{"formula": "CaLa2Se4", "sg": "Fd-3m, No. 227", "case": "lattice parameters set to SrLa2Se4 values", "xc": "DFT-r2SCAN", "remark": "without LO-TO splitting", "highest-frequency Γ mode without LO–TO splitting [cm⁻¹]": 174}